DFT results

Q: What does r2SCAN meta-GGA give for lanthanum aluminate (LaAlO3) (space group C2/m)?
A: The formation energy is -3.4 eV/atom.
In the lab, LaAlO3 (perovskite, R-3c) shows a formation enthalpy of -1801.6 kJ/mol (298 K).

Q: What does HSE06 hybrid DFT give for Y4Zr4O5N4I6 (space group I-4m2)?
A: The computed band gap is 2.1 eV.

Task: estimate the r2SCAN meta-GGA result for BaRu2O5 (barium ruthenium oxide) (space group P6_3mc).
Answer: magnetic moment 0.0 μB/atom

Task: estimate the r²SCAN+rVV10 result for the (221) B2 strontium telluride surface (remark: perhaps lowered by a distortion).
Answer: surface energy 0.5 J/m2

Task: estimate the UppASD on a fit to orders in HSE06 result for KCuFeO2F2 (space group P4/nmm) (couplings: orders-hse06, transition: Néel, kelvin: 300).
Answer: frequency of the highest magnons at 300 K 35.7 THz, width of the highest magnons' line at 300 K 9.5 THz and Néel temperature that the spin dynamics takes 367 K

Task: estimate the r2SCAN meta-GGA result for the (101) Fe4AlGeO8 surface (space group P2_1).
Answer: surface energy 1.4 J/m2

Q: What does AFQMC on cohesion (with the RPA's size correction) give for Be3N2 (space group P63/mmc)?
A: The cohesive energy by AFQMC is 5.25 eV per atom and the share of the cohesive energy that comes from correlation is 30 %.

Task: estimate the r2SCAN meta-GGA result for FeOs (space group P4/nmm).
Answer: volume 13 Å³/atom

Q: What does r2SCAN meta-GGA give for the (130) face of V4AlC4 (vanadium aluminum carbide) (space group I4/m)?
A: The work function is 4.1 eV.

Task: estimate the r2SCAN meta-GGA result for Co3RhSi2 (cobalt rhodium silicide) (space group P4/nmm).
Answer: volume 12 Å³/atom

Task: estimate the r2SCAN meta-GGA result for Ti2Nb3C (titanium niobium carbide) (space group P2_1/m) (no spin).
Answer: computed band gap 0.0 eV

Task: estimate the r²SCAN+U result for Mn2Rh2S5 (manganese rhodium sulfide) (space group P3m1).
Answer: formation energy -0.8 eV/atom

Task: estimate the r²SCAN+rVV10 result for Ag4MnO3S (space group P1).
Answer: density 7.13 g/cm³, energy above competing phases 59 meV/atom, cohesive energy 3.98 eV/atom and states at Fermi level 0.12 per eV per atom

Q: What does r²SCAN+rVV10 give for ordered Hg0.4Zn0.6O (space group C2)?
A: The computed least direct gap is 1.16 eV.

Task: estimate the r2SCAN meta-GGA result for BaCdO2 (barium cadmium oxide) (space group P4/mmm).
Answer: formation energy -1.9 eV/atom

Task: estimate the HSE06 hybrid DFT result for aluminum tantalate (AlTaO4) (space group I4_1md).
Answer: Young's modulus in HSE06 332 GPa, shear modulus in HSE06 131 GPa and bulk modulus 239 GPa

Task: estimate the r2SCAN meta-GGA result for the Nb-Mn compound Nb2Mn (space group I4/mcm).
Answer: largest atomic moment 2.21 μB, magnetisation 0.35 T, size of the spin polarisation at Fermi level 8 % and lead of parallel spins over the best other order 23 meV per magnetic atom

Q: What does r2SCAN meta-GGA give for Gd4O5 (space group P2)?
A: The formation energy is -3.4 eV/atom.

Q: What does r2SCAN meta-GGA give for Zr2IrSn (space group Fm-3m) (remark: the magnetic order is undecided)?
A: The magnetic moment is 0.1 μB/atom.

Q: What does r2SCAN meta-GGA give for the (001) α-bismuth tantalate surface?
A: The surface energy is 0.9 J/m2.

Q: What does r2SCAN meta-GGA give for the (10-10) Zr2Ti6CrMn6Fe9 surface (space group R-3m)?
A: The surface energy is 2.4 J/m2.

Task: estimate the r²SCAN+rVV10 result for SnMoN (tin molybdenum nitride) (space group Pmc2_1).
Answer: density 8.18 g/cm³, energy above competing phases 95 meV/atom, cohesive energy 5.07 eV/atom and states at Fermi level 0.39 per eV per atom

Task: estimate the r²SCAN+rVV10 result for LaAlSiS5 (space group P2_1/c).
Answer: formation energy -1.5 eV/atom

Q: What does r²SCAN+U give for Na6Mn2GaO3F7 (space group P3m1)?
A: The shear modulus is 22 GPa and the Young's modulus is 60 GPa.

Task: estimate the r2SCAN meta-GGA result for DyNiGe3 (space group Cmmm).
Answer: volume 18 Å³/atom

Q: What does PBEsol+DMFT at 600 K give for FeTh2N4 (iron thorium nitride) (space group I4/mmm) (double counting: following, bands: pbesol, kelvin: 600)?
A: The magnetic ions' share of the states at the poorer edge of the gap by DMFT, taken as 0 if there is no gap or a wide band sets it is 0.00 %.

Q: What does r2SCAN meta-GGA give for Zr3O (zirconium oxide) (space group Cmmm)?
A: The density is 6.76 g/cm³, the energy above competing phases is -9 meV/atom, the cohesive energy is 6.49 eV/atom and the states at Fermi level is 0.44 per eV per atom.

Task: estimate the r2SCAN meta-GGA result for CuMn2Cr2VS8 (space group Imm2).
Answer: bulk modulus 89 GPa

Q: What does r2SCAN meta-GGA give for chalcopyrite BeSiP2?
A: The formation energy is -0.5 eV/atom.

Task: estimate the DFT (PBEsol) result for the (10-12) face of Mn2AlC (manganese aluminum carbide) (space group P6_3/mmc).
Answer: surface energy 2.2 J/m2

Task: estimate the r2SCAN meta-GGA result for TiWN3 (titanium tungsten nitride) (space group C2/m).
Answer: volume 10 Å³/atom

Q: What does HSE06 hybrid DFT give for Au3HSe2O8 (space group C2/m)?
A: The computed least direct gap is 2.84 eV.